When monoclinic CrAs2O7 (P21/c, No. 14) is calculated with r²SCAN+U, the formation energy is -1.48 eV atom⁻¹.
We ran LAK on Li7P5 (R3m) and found that its formation energy is -0.62 eV atom⁻¹.
We ran r²SCAN+rVV10 on orthorhombic Tl2Zn3Se4 (C222, No. 21) and found that its formation energy is -0.62 eV atom⁻¹.
When orthorhombic YPdAs (Pnma, No. 62) is calculated with DFT (r2SCAN), the formation energy is -1.31 eV atom⁻¹.
We ran DFT (r2SCAN) on VW6Os (I4/mmm) and found that its formation energy is 0.00 eV atom⁻¹.
We ran r²SCAN+rVV10 on orthorhombic Cs2PbSn (Pmmn, No. 59) and found that its formation energy is -0.40 eV atom⁻¹.
When AgNiO2 (R-3m) is calculated with r²SCAN+U, the formation energy is -0.76 eV atom⁻¹.
We ran DFT (r2SCAN) on hexagonal Rb2OsNbO6 (P-6m2, No. 187) and found that its formation energy is -2.02 eV atom⁻¹.
When NiMo2O7 (P63/mmc) is calculated with r²SCAN+U, the formation energy is -1.77 eV atom⁻¹.
We ran DFT (r2SCAN) on tetragonal LuOF (P4/nmm, No. 129) and found that its formation energy is -4.01 eV atom⁻¹.
We ran DFT (r2SCAN) on cubic Os2VAl (Pm-3m, No. 221) and found that its formation energy is -0.56 eV atom⁻¹.
We ran DFT (r2SCAN) on monoclinic NaCu2InI6 (Cm, No. 8) and found that its formation energy is -0.59 eV atom⁻¹.
When Ca5Cu2Cd (I4/mcm) is calculated with DFT (PBE), the formation energy is -0.19 eV atom⁻¹.
We ran DFT (PBEsol) on tetragonal Cs2VF4 (I4/mmm, No. 139) and found that its formation energy is -2.63 eV atom⁻¹.
We ran DFT (r2SCAN) on hexagonal NaPbSb (P63mc, No. 186) and found that its formation energy is -0.33 eV atom⁻¹.
When CdSe (P63mc) is measured, the formation enthalpy is -143.1 kJ/mol (α, 298.15 K, selected value from second and third law evaluations, vapour pressure and EMF). We ran HSEsol on hexagonal CdSe and found that its formation energy is -0.73 eV atom⁻¹.